* calcium rhodium antimonide Ca2Rh2Sb [C2/c], (100) slab, 14.4 Å film: DFT-HSE06 (remark: doubtful: it includes the strain energy of another functional's geometry) surface energy 1.10 J m-2
* B2 C2 Sr1(101) surface [I4/mcm], 8.9 Å film: DFT-r2SCAN surface energy 1.23 J m-2
* rutile SnO2(101) surface [P42/mnm], 8.0 Å film: SCAN (remark: doubtful: it includes the strain energy of another functional's geometry) surface energy 1.84 J m-2
* potassium scandium oxide KScO2 [P63/mmc], (11-20) slab, 8.0 Å film: DFT-HSE06 surface energy 1.02 J m-2